crystal  space group  case  method  remark  result  lab value
NbW3S7Se  P3m1  +1.6% uniaxial strain along [11-20]  rev-vdW-DF2  -  near-Fermi-level density of states (DOS, window half-width ≈ 0.4 eV) 0.209 states/eV per atom; total energy per atom referenced to zero strain 2.745 meV per atom; σ_uniaxial (tensile > 0) 3.053 GPa  -
NbHfSr2O6  I4/m, no. 87  -  PET-OMat-S (machine-learned potential)  -  average volume per atom 13.8 Å³/atom  -
Ge2ZrHfO6  Pmm2, no. 25  -  PBEsol  -  average volume per atom 13.6 Å³/atom  -
Bi2Te3  -  2D form  HSE06@PBE  -  electron affinity 4.13 eV  -
B20 CoSi  P2_13, no. 198  biaxially strained by -4.5% in the (001) plane  WC  -  average volume per atom 10.1 Å³/atom  -
WNb3O8  Cmmm, no. 65  -  SevenNet-0 (machine-learned potential)  doubtful: it relaxed to a cell whose proportions differ from the given one's by over 8%  incompressibility 211 GPa  -
Al2GaP3  Imm2, no. 44  in the GaAl2As3 lattice  HSE06@PBE  -  calculated direct band gap 2.553 eV  -
PdPtNi2  Pmm2  -  PBEsol  -  calculated density 13.61 g cm⁻³; average nearest-neighbor distance 2.559 Å; unit-cell edge length a 2.682 Å; unit-cell parameter b 4.292 Å; c lattice constant 4.440 Å; ⟨dNN⟩ (Pd site, 12-fold coordination) 2.631 Å  -
SnAuAg2  P3m1, no. 156  biaxially strained by +0.5% in the (0001) plane  PBEsol  doubtful  near-Fermi-level density of states (DOS, window half-width ≈ 0.2 eV) 0.309 states/eV per atom  -
Zn3SeTe2  I-4m2, no. 119  -  mBJ  -  electron effective mass 0.18 m_0  -
fcc Au  -  -  LDA  -  near-Fermi-level density of states (DOS, window half-width ≈ 0.2 eV) 0.280 states/eV per atom; average vF 13.46 10⁵ m/s; GH 25.05 GPa; E_Hill 72.07 GPa; C11 213.4 GPa; C12 186.0 GPa  shear modulus = 28.5 GPa (polycrystal, hard-drawn), Young's modulus = 82.7 GPa (wrought), C11 = 186 GPa (fcc, single crystal, 298 K), C12 = 162.98 GPa (single crystal, 296.5 K)
Y3Sn6N11  P4bm  -  PET-OMAD-S (machine-learned potential)  -  average volume per atom 16.0 Å³/atom  -
ZrSnS4  -  sheet  PBEsol  -  unit-cell edge length a 3.628 Å; unit-cell parameter b 6.379 Å; average nearest-neighbor distance 2.547 Å; vertical height h between the lowest and highest atoms 2.932 Å  -
Hf2N2S  P6_3/mmc, no. 194  -  PBEsol  -  lowest optical phonon frequency at Γ (imaginary shown as negative) 52.93 cm⁻¹; mean clamped-ion dielectric constant 8.963; orientationally averaged refractive index in the long-wavelength limit 2.994  -
Pt8Ge3Si5  Pm, no. 6  -  PBE  -  heat of formation -0.59 eV/atom  -
PbSi5  P3m1, no. 156  -  MACE-MPA-0 (machine-learned potential)  -  lowest optical phonon frequency at Γ (imaginary shown as negative) 56.22 cm⁻¹  -
PbSi3C3Sn  P3m1, no. 156  -  LDA  doubtful: it includes the strain energy of another functional's geometry  heat of formation 0.02 eV/atom  -
AgMo2Te4  Fd-3m, no. 227  -  revTPSS  -  near-Fermi-level density of states (DOS, window half-width ≈ 0.4 eV) 0.515 states/eV per atom; spin polarization ratio near the Fermi energy 35.45 %; largest on-site spin moment 2.218 μ_B  -
Ta2TiC3  C2/m  -1.5% uniaxial strain along [100]  PBE  -  average volume per atom 10.8 Å³/atom  -
TiSiO4  P2_1/c, no. 14  -  MACE-MPA-0 (machine-learned potential)  -  average volume per atom 9.2 Å³/atom  -
CSi3  P-4m2  -  PET-OMAD-S (machine-learned potential)  -  incompressibility 129 GPa  -
Tl2AlGaSe2Te2  -  sheet  SCAN  -  electron effective mass 0.18 m_0  -
PdPtTe4  P2_1/c, no. 14  uniaxially strained by -1.2% along [001]  PBEsol  -  average volume per atom 23.7 Å³/atom  -
rutile VO2  P42/mnm  -2% uniaxial strain along [100]  PBEsol  -  c lattice constant 2.810 Å; calculated density 4.793 g cm⁻³; average nearest-neighbor distance 1.905 Å; min. V–1NN distance 1.905 Å; distance from vanadium to the furthest atom in its first coordination sphere 1.914 Å; mean transverse strain ε_trans 0.761 %  unstrained VO2 (tetragonal VO2(R), P42/mnm): a = 4.554, c = 2.856 Å (above the 68 C transition); unstrained VO2 (tetragonal, P42/mnm): density = 4.65 g/cm³ (theoretical density)